Computed values

According to DFT (LDA), O4TaW (Cmmm, orthorhombic) has a shear modulus (VRH average) of 131.7 GPa, an E_VRH of 345.7 GPa and a νH of 0.313.
At the DFT-PBEsol level, tellurium on the sulfur site (Te(S)) in a sheet of Hf3SSe5 (1 in 4) shows an E_vac − E_CBM of 5.08 eV.
According to DFT-PBE, hexagonal InGaO3 (P63/mmc) has a computed band-gap energy of 1.85 eV. As measured, InGaO3 (β-Ga2O3 type, C2/m) has a band gap of 3.3 eV (approximate).
According to DFT (LDA), indium on the gallium site (In(Ga)) (site 3 of 3) in AlGa3N3P (P3m1, trigonal) (1 in 12) (remark: doubtful: it includes the strain energy of another functional's geometry) has a substitutional energy of 0.75 eV.
At the DFT-PBEsol level, the (010) surface of TaNbAsP (Imm2) (6.8 Å film) shows an average DOS within approximately ±0.2 eV of the Fermi level of 0.641 states/eV per atom.
According to HSE06@PBE, the (010) surface plane of Pb2S3Sn (P21/m, monoclinic) (4.2 Å film) has a computed band-gap energy of 2.24 eV.
At the DFT (LDA) level, MgZr (R-3m, rhombohedral) shows an average DOS within approximately ±0.2 eV of the Fermi level of 0.612 states/eV per atom and an avg. Fermi velocity vF of 4.252 10⁵ m/s.
At the DFT (LDA) level, a (001)-oriented slab of Al3Ru2 (about 7 Å thick, with Cu for the outermost Al) shows an average DOS within approximately ±0.2 eV of the Fermi level of 1.045 states/eV per atom.
At the DFT-PBE level, Ta2WPtSi2Ge2 (Pm) (remark: doubtful: the cell and its end members may not have kept one structure) shows an energy of mixing ΔE_mix (reference states: Ta2WPtSi4 and Ta2WPtGe4, both in space group Pm) of 15.35 meV atom⁻¹.
At the rev-vdW-DF2 level, a neutral vacant chromium site (Va(Cr)) in CrS4Ta (P-6m2, hexagonal) (24-atom cell) (remark: doubtful: the cell, or its vacuum, may be too small for this result) shows a mean outward displacement of first-shell atoms from the defect site of 0.133 Å and a largest atomic shift in the host crystal of 0.608 Å.
At the DFT-PBEsol level, ordered Ba0.5Ca0.5ZrO3 (I-42m, tetragonal) shows an electron effective mass of 0.99 m_e.
According to PBE+D3(BJ), a neutral vacant aluminum site (Va(Al)) (site 1 of 3) in Al7Te10 (R32, rhombohedral) (34-atom cell, Te-rich) (remark: doubtful: it includes the strain energy of another functional's geometry) has an E_f of 1.17 eV.
At the DFT-PBEsol level, a neutral arsenic self-interstitial (As(i)) in AsGa2InSb2 (P3m1, trigonal) (24-atom cell) shows an average DOS within approximately ±0.4 eV of the Fermi level of 0.180 states/eV per atom.
At the DFT (LDA) level, the (001) surface plane of FeB-type lanthanum monosilicide (11.9 Å film) shows an average nearest-neighbor distance of 2.737 Å, a separation of the film's two opposite outermost atomic planes of 10.16 Å and a shortest interatomic distance of 2.445 Å.
At the DFT-PBE level, the (110) surface plane of niobium nitride (I41md, tetragonal) (7.2 Å film) shows an average nearest-neighbor distance of 2.140 Å, a separation of the film's two opposite outermost atomic planes of 6.056 Å and a shortest interatomic distance of 2.101 Å.
According to DFT (LDA), the (111) surface of PdMg3 (Pm-3m) (7.2 Å film) has a WF of 3.72 eV.
According to DFT-PBE, MoO9Re2 (Cmmm, orthorhombic) (remark: doubtful) has an average DOS within approximately ±0.4 eV of the Fermi level of 0.308 states/eV per atom.
According to DFT-PBE, the (11-20) surface plane of ordered Ta0.5Nb0.5N (P-6m2, hexagonal) (6.0 Å film) has a specific surface energy of 2.45 J/m².
According to DFT-PBE, Hf2S5SeTa (Cm, monoclinic) has an average DOS within approximately ±0.2 eV of the Fermi level of 0.293 states/eV per atom.
At the DFT-PBEsol level, the (010) surface plane of PdSSe (Pca21, orthorhombic) (11.7 Å film) shows an E_vac − E_VBM of 4.46 eV.
At the DFT-HSE06 level, La2S2Se2Sr (Cc, monoclinic) shows a computed largest spacing between adjacent energy levels near the Fermi level of 2.828 eV and a computed energy separation between the highest filled and lowest empty states of 2.828 eV.
According to PET-MAD-S 1.6 (machine-learned potential), the (11-20) surface plane of C2InSbTi4 (P-6m2, hexagonal) (4.8 Å film) has a specific surface energy of 2.12 J/m².
According to r2SCAN+rVV10, a neutral tellurium self-interstitial (Te(i)) in ordered W0.5Mo0.5S0.5Te1.5 (P3m1, trigonal) (24-atom cell, from the pure elements) has an E_f of 4.20 eV.
At the DFT-PBEsol level, CP5Ti6 (P2/m, monoclinic) shows a lattice parameter along the a axis of 5.988 Å, a b-axis length of 3.382 Å, a cell parameter along the c axis of 8.368 Å and a β (conventional cell) of 90.53 °.
According to r2SCAN+rVV10, the (100) surface plane of MoW2 (C2/m, monoclinic) (9.5 Å film) has an average DOS within approximately ±0.2 eV of the Fermi level of 0.969 states/eV per atom.
At the DFT-PBE level, a neutral vacant indium site (Va(In)) (11-fold site) in In3Ni2 (P-3m1, trigonal) (30-atom cell, Ni-rich) (remark: doubtful: it includes the strain energy of another functional's geometry) shows an E_f of 1.03 eV.
According to PBE+D3(BJ), a sheet of BiInSb4Te9 (Cm) (2 layers) (remark: doubtful) has an E_vac − E_CBM of 4.64 eV.
According to rev-vdW-DF2, a neutral Te vacancy (site 8 of 8) in NbW3Te8 (Pm) (24-atom cell, from the pure elements) has an E_f of 2.14 eV.
At the MACE-MPA-0 (machine-learned potential) level, As substituting for C (site 2 of 5) in Ta2Si3C5 (Cm) (1 in 15) shows a substitutional energy of 0.71 eV.
According to DFT (LDA), the (010) surface plane of sinoite (disilicon dinitride oxide) (11.0 Å film) has an E_vac − E_CBM of 3.79 eV.
At the HSE06+D3(BJ) level, indium on the silicon site (In(Si)) in 3C-silicon carbide (1 in 16) shows a computed largest spacing between adjacent energy levels near the Fermi level of 1.915 eV, a computed energy separation between the highest filled and lowest empty states of 0.000 eV and a highest spin moment of any atom of 0.077 μ_B. In experiments on undoped SiC (3C, F-43m), the band gap is 2.3 eV (indirect).
According to DFT-HSE06, a neutral vacant scandium site (Va(Sc)) in InN5Sc2Y2 (R-3m, rhombohedral) (30-atom cell) (remark: doubtful: the moment doesn't fit the electron count, so bands are partly filled on this k-mesh) has a computed largest spacing between adjacent energy levels near the Fermi level of 1.730 eV, a computed energy separation between the highest filled and lowest empty states of 0.000 eV, a total spin magnetic moment of the cell of 2.555 μ_B and a highest spin moment of any atom of 0.376 μ_B.